First-principles data

| Crystal | System | Functional | Reacting C–H bond distance at the saddle point [Å] | Reacting H–Ru bond distance at the saddle point [Å] | Reacting C–Ru bond distance at the saddle point [Å] |
|---|---|---|---|---|---|
| clean (0001) facet of Ru | reaction Hf(MeCp)2Me(OMe) → C14H19HfO* + H* (by C-H scission; Hf(MeCp)2Me(OMe) = methoxo(methyl)bis(methylcyclopentadienyl)hafnium) at a full inhibitor layer of 3-hexyne (bound by hexyne → C6H9* + ½ H2; 3.2 per nm²), less one molecule per cell,, 1.57 nm² supercell | r2SCAN+rVV10 | 1.65 | 1.73 | 2.43 |